DFT results

formula & symmetry & system & method & remark & result \\
\hline
MnO$_3$Sr & Pm$\bar{3}$m & on the lattice of SrVO3 & PBEsol & doubtful & density of states within about 0.2 eV of the Fermi level 0.303 states/eV per atom; spin polarisation near the Fermi level 95.86 % \\
Ag$_5$CuSn$_2$ & Pmm2 & +2.4% uniaxial strain along [100], other dimensions held & PBE & - & density of states within about 0.2 eV of the Fermi level 0.284 states/eV per atom; energy relative to the unstrained cell 3.571 meV/atom; uniaxial stress, positive in tension 2.549 GPa \\
AsFeNa & P4/nmm & -2% uniaxial strain along [001] & revPBE & doubtful & density of states within about 0.2 eV of the Fermi level 0.502 states/eV per atom \\
B$_4$C$_4$ScSr & P4/m & -3% uniaxial strain along [110] & PBE & - & density of states within about 0.2 eV of the Fermi level 0.108 states/eV per atom \\